Simulation summary

## NiZr2S4 (Cm)
r2SCAN results
average on-site harmonic force constant for nickel: 116 N/m
average on-site harmonic force constant for zirconium: 168 N/m
average on-site harmonic force constant for sulfur: 152 N/m

## CaSnB2S6 (R-3)
r2SCAN results
average vibrational frequency of the calcium atoms: 163 cm-1
average vibrational frequency of the tin atoms: 130 cm-1
average vibrational frequency of the boron atoms: 627 cm-1
average vibrational frequency of the sulfur atoms: 248 cm-1